Calculated properties

r2SCAN predicts that RhV in #65 (+1.5% (100) biaxial strain) has a DOS within ~0.2 eV of E_F of 0.534 states/eV per atom, a ⟨v_F⟩ of 3.159 10⁵ m/s, an E_strained − E_unstrained of 6.736 meV atom⁻¹ and a mean in-plane normal stress in the tension-positive convention of 5.348 GPa.